Crystal; Space group; System; Method; Result
CuO6OsYb2; C2/m; -; r²SCAN+U; "n(Os 5d) per atom summed over filled states 5.3; centre of gravity of the occupied Os 5d states with respect to the Fermi energy -5.40 eV; n(O 2p) per atom summed over filled states 4.9; centre of gravity of the occupied O 2p states with respect to the Fermi energy -4.91 eV"
FeO7S; P-1; -; r²SCAN+rVV10; computed band gap Eg 0.00 eV
NiRhZnZr; I-4m2; -; r2SCAN meta-GGA; "average volume of zirconium atoms by Bader partitioning 12.6 Å^3; average volume of nickel atoms by Bader partitioning 14.3 Å^3; average volume of rhodium atoms by Bader partitioning 18.9 Å^3; average volume of zinc atoms by Bader partitioning 12.9 Å^3"
Au5Cu5Zn2; C2/m; -; r2SCAN meta-GGA; average interband ε₂ between 800 and 2500 nm 31
AuCoY2; P4/mmm; -; r2SCAN meta-GGA; "CIELAB lightness L* 73; CIELAB a* -1; CIELAB b* (+ yellow, − blue) 6; C*ab 6"
Ra2PaAs3; C2/m; -; r²SCAN+rVV10; "minimum Pa–As interatomic distance 2.90 angstrom; minimum Ra–As interatomic distance 3.23 angstrom"
Ni2PtNpO8; Cmmm; -; r²SCAN+U; DOS at EF with SOC 0.42 per eV per atom
GeSb2Se3Y6; C2/m; 121Sb Mössbauer spectrum; r²SCAN+rVV10; "chemical isomer shift of antimony with respect to InSb 1.66 mm/s; quadrupole coupling eQV_zz at the Sb site -0.94 mm/s; electric field gradient (EFG) Vzz at antimony nuclei 2.14 ×10²¹ V/m²; EFG asymmetry (Sb) 0.25"